Calculated properties

When a free-standing (0001) La2O3 slab (hexagonal, P-3m1) comprising 4 cation layers (indexing cell 3.9 × 3.9 × 6.1 Å, surface cell 2×2, NH3 coverage per face: 3 per 53 Å²) is calculated with r2SCAN+rVV10 (remark: not checked against measurements), the cation interlayer distance d_1,2, counted from the surface and averaged over the two sides of the slab is 2.979 angstrom and the cation interlayer distance d_2,3, counted from the surface and averaged over the two sides of the slab is 3.106 angstrom. We ran r2SCAN+rVV10 on an unsupported (001) slab of rutile TiO2 (space group P42/mnm) containing 10 cation layers (4 O per face swapped for 2 F each, both faces, 2×2 cell of area 84 Å²) (remark: not checked against measurements) and found that its cation interlayer distance d_1,2, counted from the surface and averaged over the two sides of the slab is 1.280 angstrom, its cation interlayer distance d_2,3, counted from the surface and averaged over the two sides of the slab is 1.652 angstrom, its cation interlayer distance d_3,4, counted from the surface and averaged over the two sides of the slab is 1.331 angstrom, its cation interlayer distance d_4,5, counted from the surface and averaged over the two sides of the slab is 1.617 angstrom and its cation interlayer distance d_5,6, counted from the surface and averaged over the two sides of the slab is 1.341 angstrom. When a free-standing (100) AlN slab (bct, P42/mnm) comprising 6 cation layers (indexing cell 5.3 × 5.3 × 3.1 Å, surface cell 2×1, HF coverage per face: 2 per 33 Å²) is calculated with r2SCAN+rVV10 (remark: not checked against measurements), the cation interlayer distance d_1,2, counted from the surface and averaged over the two sides of the slab is 2.682 angstrom, the cation interlayer distance d_2,3, counted from the surface and averaged over the two sides of the slab is 2.651 angstrom and the cation interlayer distance d_3,4, counted from the surface and averaged over the two sides of the slab is 2.645 angstrom. We ran r2SCAN+rVV10 on an unsupported (110) slab of rutile SnO2 (space group P42/mnm) containing 4 cation layers (2×1 supercell, 4 HF adsorbed on each surface per 43 Å² cell) (remark: not checked against measurements) and found that its cation interlayer distance d_1,2, counted from the surface and averaged over the two sides of the slab is 3.355 angstrom and its cation interlayer distance d_2,3, counted from the surface and averaged over the two sides of the slab is 3.360 angstrom.